First-principles data

Within HSE06, Lu4O9Sr3 (space group R-3, No. 148) is found to have a calculated least direct gap of 4.72 eV.